We ran r2SCAN on HSE06 geometries on Si on La's site next to a vacancy of La in hexagonal La2O3 in P-3m1 (charge -1, spin 1/2, about C1 symmetry, nucleus: La with 7 O at 2.36 to 2.88 Å, 4.56 Å from the atom with the most spin) (remark: this charge is never the stable one; the isotropic part lacks core polarization) and found that its isotropic HFCC for lanthanum-139 is 28.0 MHz and its axial component T of the ¹³⁹La A-tensor (A∥ = a_iso + 2T) is 6.75 MHz.